DFT results

Calculations on Au3Ni4 (C2/m, no. 12) (opposite spins on successive (010) layers) with TM (remark: doubtful: it includes the strain energy of another functional's geometry) yield a total energy relative to the FM-initialised calculation of 23.37 meV per Ni atom.
Calculations on hexagonal CsNiF3 (P63/mmc) (spins alternating (0001) planes) with PBEsol+SOC (remark: doubtful: it includes the strain energy of another functional's geometry) yield a total energy relative to the FM-initialised calculation of 19.75 meV per Ni atom.
Calculations on GaLa2NiO6 (C2/m, no. 12) (opposite spins on successive (001) layers) with HSE06 (remark: doubtful: it includes the strain energy of another functional's geometry) yield a total energy relative to the FM-initialised calculation of -5.44 meV per Ni atom.
With WC, we obtain for NiPd2 (I4/mmm, no. 139) (without spin polarization) (remark: doubtful: it includes the strain energy of another functional's geometry) a total energy relative to the FM-initialised calculation of 114.1 meV per Ni atom.
With LDA, we obtain for Pd3Pt2Ni3 (R3m) (no spin) (remark: doubtful: it includes the strain energy of another functional's geometry) a total energy relative to the FM-initialised calculation of 38.93 meV per Ni atom.
With HISS, we obtain for AuNi5Pt4 (P4/mmm, no. 123) (without spin polarization) (remark: doubtful: it includes the strain energy of another functional's geometry) a total energy relative to the FM-initialised calculation of 911.7 meV per Ni atom.
Calculations on NiPt2Zn (I4/mmm, no. 139) (opposite spins on successive (110) layers) with HISS (remark: doubtful: it includes the strain energy of another functional's geometry) yield a total energy relative to the FM-initialised calculation of 68.95 meV per Ni atom.
With optPBE-vdW, we obtain for Pt4Ni3Sn (I4/mmm) (spins alternating (100) planes) (remark: doubtful: it includes the strain energy of another functional's geometry) a total energy relative to the FM-initialised calculation of 14.78 meV per Ni atom.
With MS0, we obtain for CdCsF6NiRb (F-43m, no. 216) (opposite spins on successive (111) layers) (remark: doubtful: it includes the strain energy of another functional's geometry) a total energy relative to the FM-initialised calculation of -11.38 meV per Ni atom.
With optB88-vdW, we obtain for HfNb2Ni4Si8Ta (I4mm, no. 107) (without spin polarization) (remark: doubtful: it includes the strain energy of another functional's geometry) a total energy relative to the FM-initialised calculation of 0.13 meV per Ni atom.
Calculations on Pd3NiAu2 (P4/mmm) (spins alternating (110) planes) with r2SCAN (remark: doubtful: it includes the strain energy of another functional's geometry) yield a total energy relative to the FM-initialised calculation of 92.22 meV per Ni atom.
With r2SCAN, we obtain for F6InNi (R-3, no. 148) (opposite spins on successive (0001) layers) (remark: doubtful: it includes the strain energy of another functional's geometry) a total energy relative to the FM-initialised calculation of 48.22 meV per Ni atom.